Simulation summary

compound & space group & system & functional & remark & result \\
\hline
cubic diamond (carbon) & - & complex of substitutional oxygen and substitutional tin (O_C–Sn_C), charge 0, atom: O with 2 C at 1.40 Å and 1 Sn at 1.88 Å, part of the defect & r2SCAN ΔSCF & such values missed their lab check & O 1s core-level shift with respect to the oxygen interstitial in the 0 charge state 0.93 eV; O 1s BE shift due to initial-state effects, relative to the O_i defect at q = 0 1.61 eV; O 1s XPS shift due to final-state effects (referenced to interstitial oxygen in the 0 charge state) -0.68 eV \\
Ca5Cu2Cd & I4/mcm & r2SCAN structure & LAK & - & v_F (Fermi-surface average) 4.68 ×10⁵ m/s \\
amorphous In-Zn mixed oxide with a molar In-to-Zn ratio of 2:1 & - & In atom (bonded to 5 O at 2.04 to 2.24 Å) (the higher in coupling of 2 such), defect-free, quenched sample 2 & HSE06 on r2SCAN geometries & such values missed their lab check, which had only other elements; a learned potential made the glass & nuclear quadrupole interaction constant C_Q(¹¹⁵In) 189 MHz \\
bare NiAl(110) & - & surface Al atom (bonded to 6 Ni and 4 Al, and to Cl of the adsorbate; 0.1 Å above the adsorbate-free surface's top heavy atom; one of 3 alike) beside reacted GeCl4 (split into Cl3Ge (on Al and Ni) and Cl (on Al and Ni)), coverage 1.08 per nm² & r2SCAN+rVV10 & other products may be lower & d_min(Al–Ni) 2.45 Å; longest Al–Ni bond length 2.57 Å; shortest Al–Al bond length 2.81 Å; largest bonded Al–Al distance 2.99 Å; Al(surface)-Cl(adsorbate) bond distance 2.58 Å \\
NiSi(010) without adsorbates, in the Pnma convention that takes b as the shortest axis & - & tricarbonyl(trimethylenemethane)ruthenium adsorbed, 1.13 nm² cell & RPBE//r2SCAN+rVV10 & not checked against measurements; a lower, reacted state exists; the adsorbed molecule has a nearly broken bond; the slab has a lower form & adsorption energy for molecular (undissociated) adsorption, negative if favorable 0.27 eV \\
amorphous HfO2 with 6.7 OH/nm² & - & reaction Ru(tmm)(CO)3 → Ru(tmm)(CO)2* + CO (Ru(tmm)(CO)3 = tricarbonyl(trimethylenemethane)ruthenium) at a full inhibitor layer of aniline (bound by aniline + OH* → C6H6N* + H2O; 4.2 per nm²), 1.19 nm² cell, gas at 10 Pa & transition-state theory on r2SCAN+rVV10 & not checked against measurements; a surface atom is drawn up, over an unknown barrier; from a constrained structure, not a true saddle; one patch of a glass that a learned potential made; the final products' energy is unknown; with estimated vibrations & log10 of the net rate per site in s⁻¹ at 150 °C, for this reaction in the absence of competing ones -37.2; log10 of the net rate per site in s⁻¹ at 250 °C, for this reaction in the absence of competing ones -30.1; log10 of the net rate per site in s⁻¹ at 350 °C, for this reaction in the absence of competing ones -25.4 \\
amorphous mixed oxide of indium, gallium and zinc in the atomic proportions 1:1:2 & - & In atom (neighbours O at 2.01, 2.11, 2.20, 2.25 and 2.26 Å; nearest metal Zn at 2.96 Å; 2.32 Å from the defect) at an O vacancy (charge +1; the missing O was bonded to 1 In, 1 Ga and 2 Zn; nearest metals Zn at 1.7 Å, Zn at 2.0 Å, In at 2.3 Å, Ga at 2.9 Å and Ga at 3.7 Å) & HSE06 on r2SCAN geometries & a learned potential made the glass; this form is never the stable one in HSE06 & N_s↑ − N_s↓ in the atom's PAW sphere 0.004 electrons; p-orbital spin population in the atom's PAW sphere 0.009 electrons; d-projected spin population within the atomic PAW sphere 0.007 electrons \\
α-cristobalite SiO2(101) with 4.9 single silanols per nm² & - & reaction O-SiCl3* + H2O + H2O → O-SiCl2(OH)* + HCl + H2O (co-reactant's ligand exchange; following O-H* + SiCl4 → O-SiCl3* + HCl; the grafted Si is bonded to one O of the surface), 1.63 nm² cell & r2SCAN+rVV10 & this method missed its lab check on barriers; a higher saddle may lie on the way & barrier height referenced to the adsorbed state 0.62 eV; energy of the transition state above the separated reactants -0.93 eV; reverse reaction barrier measured from an intermediate 0.47 eV; E_a,overall incl. desorption (largest energy increase from any state to a later one) 1.41 eV \\